Simulation summary

r²SCAN gives Ba₇Sb₃N₂ [I4/mmm, #139] (P = 3 GPa) a volume strain ε_V of -6.694 %.
r2SCAN+D3(BJ) predicts that NS₂ [P4₂nm, #102] (P = 2 GPa) has a volume strain ε_V of -9.586 %.
r²SCAN gives Ru3CoNiAl5 [P4mm] (at 8 GPa) a volume strain ε_V of -3.581 %.
r²SCAN gives Au₃PdNaC₆N₆ [P312, #149] (P = 8 GPa) a volume strain ε_V of -16.70 %.